Calculated properties

Er6CoBr10 [P-1] by r²SCAN+rVV10 => rms displacement at 298 K (Er, a) 0.100 Å, rms displacement at 298 K (Er, b) 0.103 Å, rms displacement at 298 K (Er, c) 0.103 Å, rms displacement at 298 K (Co, a) 0.087 Å, rms displacement at 298 K (Co, b) 0.088 Å, rms displacement at 298 K (Co, c) 0.088 Å
tetragonal Mg₂NiF₆ [No. 136], at 600 K by r²SCAN+U => frequency below which heat is carried in 100 nm grains (50%) 118 cm-1, frequency below which heat is carried in 100 nm grains (90%) 279 cm-1